Calculated properties

When orthorhombic MgZnSe$_2$ in Pmn2$_1$, orthorhombic is calculated with r²SCAN+rVV10, the magnetic moment is 0.0 μB per atom. When orthorhombic Sc$_2$GaAs in Cmcm, orthorhombic is calculated with phonons alone in PBEsol, at 300 K, the electron MFP at 300 K is 6.7 nm. We ran r²SCAN on orthorhombic MgIn$_2$O$_4$ in Imma, orthorhombic and found that its ρ is 6.03 g/cm^3, its energy above the convex hull of competing phases is 33 meV/atom and its atomisation energy per atom is 4.68 eV atom⁻¹. We ran r²SCAN on cubic MgZn$_3$Se$_4$ in P$\bar{4}$3m, cubic and found that its ρ is 4.71 g/cm^3, its energy above the convex hull of competing phases is 14 meV/atom and its atomisation energy per atom is 3.02 eV atom⁻¹.